DFT results

We ran GGA-PBEsol on a (010) film of Mg₂BN₂Br (~10 Å thick, outermost B replaced by Al) and found that its computed direct gap Eg,dir is 1.778 eV.

When tristrontium dibismuthide(112̄0) surface (space group P3̄m1) (14.1 Å thick) is calculated with HSEsol, the computed direct gap Eg,dir is 0.497 eV.

When a sheet of WSTe (space group R3m) (2-layer slab) is calculated with HSE06+D3, the computed direct gap Eg,dir is 2.094 eV.

When the (11-20) surface of YScCSe (space group P63mc) (9.0 Å film) is calculated with SOGGA, the computed direct gap Eg,dir is 0.389 eV.

When the indium bismuth selenide InBiSe₂ (space group R3m) is calculated with r²SCAN, the computed direct gap Eg,dir is 0.737 eV.

When the (100) surface of SnHg3Se4 (space group I-42m) (6.3 Å film) is calculated with WC, the computed direct gap Eg,dir is 1.183 eV.

When a (110)-oriented surface of cesium lutetium silver fluoride Cs₂LuAgF₆ (space group Fm3̄m) (9.7 Å thick) is calculated with HSE, the computed direct gap Eg,dir is 4.393 eV.

We ran AM05 on the (010) surface of K2PdS2 (space group Cmc21) (11.5 Å film) and found that its computed direct gap Eg,dir is 0.670 eV.